Calculated properties

According to dielectric-dependent range-separated hybrid r2SCAN, Zr-substitutional W in freestanding ML 1T-ZrSe2 has a maximum stable defect charge q_max of 2 e and a lowest stable charge state of -1 e.
At the DD-RSH-CAM level, As incorporated on the Si sublattice (As_Si) in FeSi-type ruthenium monosilicide in #198 (remark: a further charge may be stable; this method missed its lab check) shows a most positive thermodynamically stable charge state of 1 e and a minimum stable charge state of 0.00 e.
According to r2SCAN with HSE06 band edges, Cr on Cu's site in Cu2O in Pn-3m (remark: this method missed its lab check) has a most positive thermodynamically stable charge state of 1 e and a minimum stable charge state of 0.00 e.
At the r2SCAN with HSE06 band edges level, In incorporated on the Si sublattice (In_Si) in 3C-silicon carbide (remark: a further charge may be stable; this method missed its lab check) shows a most positive thermodynamically stable charge state of 0.00 e and a minimum stable charge state of -1 e.
At the r2SCAN+rVV10 with HSE06 band edges level, a Ru interstitial defect (Ru_i) in 2H-tungsten diselenide in #194 (remark: a lower state may be missing; a charge may not be stable) shows a most positive thermodynamically stable charge state of 2 e and a minimum stable charge state of -2 e.
At the dielectric-dependent range-separated hybrid r2SCAN level, Sc_Mo in free-standing monolayer 2H-MoSe2 shows a maximum stable defect charge q_max of 1 e and a lowest stable charge state of -2 e.
At the DD-RSH-CAM level, Pd incorporated on the Si sublattice (Pd_Si) in alpha-quartz silicon dioxide in #154 shows a most positive thermodynamically stable charge state of 1 e and a minimum stable charge state of -4 e.
According to DD-RSH-CAM, B on As's site in monoclinic As2Se3 in P21/c (on the 4e site with 3 Se neighbours at a mean 2.42 Å) (remark: a further charge may be stable; a charge may not be stable) has a most positive thermodynamically stable charge state of 0.00 e.
According to HSE06, Cr incorporated on the Si sublattice (Cr_Si) in α-silicon nitride (6c Wyckoff site, 4 N neighbors, mean distance 1.74 Å) (remark: this method missed its lab check) has a most positive thermodynamically stable charge state of 1 e.
According to HSE06, interstitial Mg in BN in F-43m (remark: a further charge may be stable; a lower state may be missing; this method missed its lab check) has a most positive thermodynamically stable charge state of 2 e and a minimum stable charge state of 0.00 e.
According to DD-RSH-CAM, Co incorporated on the Ti sublattice (Co_Ti) in tausonite (strontium titanium oxide) (remark: the carriers may be the host's own; a charge may not be stable; a further charge may be stable; this method missed its lab check) has a most positive thermodynamically stable charge state of 3 e.
According to HSE06, In incorporated on the Ge sublattice (In_Ge) in rhombohedral germanium monotelluride (remark: a further charge may be stable; this method missed its lab check) has a most positive thermodynamically stable charge state of 0.00 e and a minimum stable charge state of -1 e.
According to r2SCAN+rVV10 with HSE06 band edges, Li incorporated on the Cd sublattice (Li_Cd) in greenockite (cadmium(II) sulfide) (remark: a further charge may be stable; this method missed its lab check) has a most positive thermodynamically stable charge state of 1 e and a minimum stable charge state of -1 e.
According to r2SCAN+rVV10 with HSE06 band edges, Sn on S's site in 2H-WS2 in P63/mmc (remark: a charge may not be stable) has a most positive thermodynamically stable charge state of 1 e.
At the DD-RSH-CAM level, Nb incorporated on the Sn sublattice (Nb_Sn) in tetragonal rutile stannic oxide (remark: a further charge may be stable; this method missed its lab check) shows a most positive thermodynamically stable charge state of 1 e and a minimum stable charge state of 0.00 e.
According to r2SCAN+rVV10 with HSE06 band edges, interstitial Zn in rhombohedral Sb2Te3 in R-3m (remark: a further charge may be stable; a lower state may be missing; this method missed its lab check) has a most positive thermodynamically stable charge state of 2 e and a minimum stable charge state of 0.00 e.
At the r2SCAN with HSE06 band edges level, a Zn interstitial defect (Zn_i) in PZT 50/50 in #160 (remark: a lower state may be missing; a further charge may be stable) shows a most positive thermodynamically stable charge state of 2 e and a minimum stable charge state of 0.00 e.
According to HSE06, a Zn interstitial defect (Zn_i) in periclase (magnesia) (remark: a further charge may be stable; a lower state may be missing; this method missed its lab check) has a most positive thermodynamically stable charge state of 2 e and a minimum stable charge state of 0.00 e.
According to DD-RSH-CAM, Ru incorporated on the Cd sublattice (Ru_Cd) in wurtzite cadmium selenide (remark: a charge may not be stable) has a most positive thermodynamically stable charge state of 2 e.
According to r2SCAN with HSE06 band edges, interstitial Zn in rutile GeO2 in P42/mnm (remark: a lower state may be missing; a further charge may be stable) has a most positive thermodynamically stable charge state of 2 e and a minimum stable charge state of 1 e.
At the r2SCAN+rVV10 with HSE06 band edges level, K incorporated on the In sublattice (K_In) in zinc-blende indium(III) phosphide in #216 (remark: a further charge may be stable) shows a most positive thermodynamically stable charge state of 0.00 e and a minimum stable charge state of -2 e.
According to r2SCAN with HSE06 band edges, Ir incorporated on the Si sublattice (Ir_Si) in sinoite (disilicon dinitride oxide) (remark: a charge may not be stable; the carriers may be the host's own) has a most positive thermodynamically stable charge state of 2 e.
According to r2SCAN+rVV10 with HSE06 band edges, a Ru interstitial defect (Ru_i) in γ-indium monoselenide in #160 (remark: a lower state may be missing) has a most positive thermodynamically stable charge state of 1 e.
At the HSE06 level, Ca incorporated on the Hf sublattice (Ca_Hf) in t-hafnium dioxide (remark: a further charge may be stable) shows a most positive thermodynamically stable charge state of 0.00 e and a minimum stable charge state of -2 e.
At the r2SCAN with HSE06 band edges level, a Ru interstitial defect (Ru_i) in monoclinic zirconium oxide (remark: a lower state may be missing; the carriers may be the host's own; a charge may not be stable) shows a most positive thermodynamically stable charge state of 5 e.
According to HSE06, S-substitutional Sb in freestanding ML 1T-SnS2 (remark: a further charge may be stable) has a maximum stable defect charge q_max of 2 e and a lowest stable charge state of -1 e.
At the r2SCAN with HSE06 band edges level, Sb incorporated on the Ta sublattice (Sb_Ta) in ferroelectric lithium tantalate in #161 shows a most positive thermodynamically stable charge state of 1 e and a minimum stable charge state of -2 e.
At the HSE06 level, Ta incorporated on the In sublattice (Ta_In) in In3AlAs4 in #215 (ordered alloy) shows a most positive thermodynamically stable charge state of 2 e and a minimum stable charge state of 0.00 e.
At the HSE06 level, H incorporated on the C sublattice (H_C) in boron carbide in #8 (site 2a, first coordination shell 4 × B, average site–B distance 1.56 Å) (remark: this method missed its lab check) shows a most positive thermodynamically stable charge state of 1 e and a minimum stable charge state of -1 e.
According to HSE06, Co incorporated on the Ga sublattice (Co_Ga) in cubic gallium(III) arsenide (remark: this method missed its lab check) has a most positive thermodynamically stable charge state of 0.00 e and a minimum stable charge state of -1 e.
According to r2SCAN with HSE06 band edges, Ge incorporated on the Zr sublattice (Ge_Zr) in HZO in #4 (ordered alloy) (remark: the carriers may be the host's own; a charge may not be stable) has a most positive thermodynamically stable charge state of 2 e.
According to r2SCAN with HSE06 band edges, Sn incorporated on the In sublattice (Sn_In) in indium gallium zinc oxide in #160 (remark: a further charge may be stable; this method missed its lab check) has a most positive thermodynamically stable charge state of 1 e and a minimum stable charge state of 0.00 e.